Calculated properties

* CaO4Sr3 (space group No. 221): r²SCAN calculated bandgap energy 3.82 eV
* O12Pb4TiZr3(100) slab (space group No. 6): r²SCAN (remark: may be polar) specific surface energy 1.06 J m⁻²